According to DFT-PBEsol, aluminum monoxycarbide (I-42d) (remark: without LO-TO splitting) has a highest-frequency Γ mode without LO–TO splitting of 805 1/cm.
At the SevenNet-0 (machine-learned potential) level, Ti2TaSb (P4/mmm) (remark: without LO-TO splitting) shows a highest-frequency Γ mode without LO–TO splitting of 203 1/cm.
At the EAM (force field) level, Ti4Pd4Au3 intermetallic (I4/mmm) (remark: doubtful: it relaxed to a cell whose proportions differ from the given one's by over 8%; without LO-TO splitting) shows a highest-frequency Γ mode without LO–TO splitting of 219 1/cm.
According to SevenNet-0 (machine-learned potential), Hf6Zn7 intermetallic (R-3m) (remark: without LO-TO splitting) has a highest-frequency Γ mode without LO–TO splitting of 269 1/cm.
According to SevenNet-l3i5 (machine-learned potential), VHfTaC3 (I4mm) (remark: without LO-TO splitting) has a highest-frequency Γ mode without LO–TO splitting of 776 1/cm.
At the PET-OMat-S (machine-learned potential) level, lithium thallium manganese bromide (Li2TlMnBr6) (P-1) (remark: without LO-TO splitting) shows a highest-frequency Γ mode without LO–TO splitting of 288 1/cm.
According to DFT-PBEsol, Y6SiTe3S2 (C2/m) (remark: without LO-TO splitting) has a highest-frequency Γ mode without LO–TO splitting of 339 1/cm.
According to PET-OMat-S (machine-learned potential), WNiAl intermetallic (Cmmm) (remark: doubtful: it relaxed to a cell whose proportions differ from the given one's by over 8%; without LO-TO splitting) has a highest-frequency Γ mode without LO–TO splitting of 334 1/cm.
At the PET-OMAD-S (machine-learned potential) level, InAlNSb (P3m1) (remark: without LO-TO splitting) shows a highest-frequency Γ mode without LO–TO splitting of 657 1/cm.
At the PET-MAD-S 1.6 (machine-learned potential) level, SrPd2Al (Pmmn) (remark: without LO-TO splitting) shows a highest-frequency Γ mode without LO–TO splitting of 303 1/cm.
At the PET-OMat-S (machine-learned potential) level, Co4Ni intermetallic (Immm) (remark: without LO-TO splitting) shows a highest-frequency Γ mode without LO–TO splitting of 243 1/cm.
According to DFT-PBEsol, hafnium manganese boride (Hf2MnB2) (P4/mbm) (remark: without LO-TO splitting) has a highest-frequency Γ mode without LO–TO splitting of 692 1/cm.
According to DFT-PBEsol, Co3Ag2Cu2 (R3m) (remark: without LO-TO splitting) has a highest-frequency Γ mode without LO–TO splitting of 303 1/cm.
At the DFT-PBEsol level, iron aluminum germanide (Fe3Al2Ge) (P6_3/mmc) (remark: without LO-TO splitting) shows a highest-frequency Γ mode without LO–TO splitting of 407 1/cm.
At the DFT-PBEsol level, Ga4AlN2As3 (R3m) (remark: without LO-TO splitting) shows a highest-frequency Γ mode without LO–TO splitting of 605 1/cm.
At the MACE-MPA-0+D3(BJ) (machine-learned potential) level, CdGa4Sb4S (R3m) (remark: without LO-TO splitting) shows a highest-frequency Γ mode without LO–TO splitting of 305 1/cm.